Calculated properties

According to SevenNet-l3i5 (machine-learned potential), Co3PtSi4 in R3 has a frequency of the lowest Γ-point optical mode (negative values denote imaginary frequencies) of 99.36 cm-1.

At the rigid-ion Morse (force field) level, ordered Sn0.75Si0.25O2 in P3m1 shows a frequency of the lowest Γ-point optical mode (negative values denote imaginary frequencies) of -117.4 cm-1.

At the GFN1-xTB (tight binding) level, hcp Ag ((0001) biaxial strain, ε = +1.5%) shows a frequency of the lowest Γ-point optical mode (negative values denote imaginary frequencies) of 72.33 cm-1.

At the PET-MAD-S 1.6+D3(BJ) (machine-learned potential) level, TiZrS4 in P3m1 (+0.75% uniaxial strain along [11-20]) shows a frequency of the lowest Γ-point optical mode (negative values denote imaginary frequencies) of 23.57 cm-1.

According to DFT (PBE), chalcopyrite MgGeP2 (using the MgSiP2 cell parameters) has a frequency of the lowest Γ-point optical mode (negative values denote imaginary frequencies) of 95.47 cm-1.

According to DFT (PBEsol), InGaPAs in P-4m2 has a frequency of the lowest Γ-point optical mode (negative values denote imaginary frequencies) of 46.97 cm-1.

According to PET-OMat-S (machine-learned potential), RuBi2FeO6 in R3 has a frequency of the lowest Γ-point optical mode (negative values denote imaginary frequencies) of 84.34 cm-1.

According to MACE-MPA-0 (machine-learned potential), NaCdSb in Pnma has a frequency of the lowest Γ-point optical mode (negative values denote imaginary frequencies) of 38.12 cm-1.